When L12 NbRh₃ is calculated with DFT-r2SCAN, the mean coefficient of linear thermal expansion at 1000 K is 8.6 ppm/°C and the mean coefficient of linear thermal expansion at 1300 K is 8.7 ppm/°C.

We ran DFT-r2SCAN on Ga₇BN₈ [Cm] and found that its mean coefficient of linear thermal expansion at 1300 K is 6.8 ppm/°C.

We ran DFT-r2SCAN on GaAl₃O₆ [R3̄] and found that its mean coefficient of linear thermal expansion at 200 K is 4.0 ppm/°C, its mean coefficient of linear thermal expansion at 300 K is 5.9 ppm/°C, its mean coefficient of linear thermal expansion at 400 K is 7.0 ppm/°C, its mean coefficient of linear thermal expansion at 500 K is 7.6 ppm/°C, its mean coefficient of linear thermal expansion at 700 K is 8.2 ppm/°C and its mean coefficient of linear thermal expansion at 1000 K is 8.6 ppm/°C.

We ran DFT-r2SCAN on zircon-type ScVO₄ and found that its mean coefficient of linear thermal expansion at 100 K is 2.3 ppm/°C, its mean coefficient of linear thermal expansion at 200 K is 4.6 ppm/°C, its mean coefficient of linear thermal expansion at 300 K is 5.7 ppm/°C, its mean coefficient of linear thermal expansion at 400 K is 6.3 ppm/°C, its mean coefficient of linear thermal expansion at 500 K is 6.7 ppm/°C and its mean coefficient of linear thermal expansion at 700 K is 7.1 ppm/°C. Experimentally, ScVO4 (I41/amd) has a linear thermal expansion coefficient of 3.9 10⁻⁶/K (zircon, along a, 293 to 1473 K, high-temperature XRD).

We ran DFT-r2SCAN on YMn2Ge2 [I4/mmm] and found that its mean coefficient of linear thermal expansion at 1000 K is 13.8 ppm/°C.

We ran r²SCAN+rVV10 on Al4SbAs3 [P-43m] and found that its mean coefficient of linear thermal expansion at 100 K is 0.9 ppm/°C, its mean coefficient of linear thermal expansion at 200 K is 3.5 ppm/°C, its mean coefficient of linear thermal expansion at 300 K is 4.5 ppm/°C, its mean coefficient of linear thermal expansion at 400 K is 5.0 ppm/°C, its mean coefficient of linear thermal expansion at 500 K is 5.2 ppm/°C and its mean coefficient of linear thermal expansion at 700 K is 5.4 ppm/°C.

We ran DFT-r2SCAN on Nb₃Si₂ [P4/mbm] and found that its mean coefficient of linear thermal expansion at 1000 K is 7.4 ppm/°C and its mean coefficient of linear thermal expansion at 1300 K is 7.5 ppm/°C.

We ran DFT-r2SCAN on hexagonal HfB₂ and found that its mean coefficient of linear thermal expansion at 1000 K is 7.3 ppm/°C and its mean coefficient of linear thermal expansion at 1300 K is 7.4 ppm/°C.